We ran r²SCAN+rVV10 on Mo5Si3(110) on a Bi12GeO20(100) substrate (remark: this method failed a lab check: work of separation) and found that its ideal work of separation (W_sep) is 1.95 J m-2.
We ran r²SCAN+rVV10 on Pm(0001) on a ZrS2(0001) substrate (remark: this method failed a lab check: work of separation) and found that its ideal work of separation (W_sep) is 2.76 J m-2.
We ran r²SCAN+rVV10 on Cu(111) on a Ca3VN3(010) substrate (remark: this method failed a lab check: work of separation) and found that its ideal work of separation (W_sep) is 1.25 J m-2.
We ran r²SCAN+rVV10 on Sn(100) on Ta2O5(110) (B-type pentoxide structure) (remark: this method failed a lab check: a work of adhesion's change between two substrates) and found that its separation work is 0.63 J m-2, its W_adh (upper limit 2 × metal surface energy) is 0.63 J m-2 and its Young's contact angle is 87 °.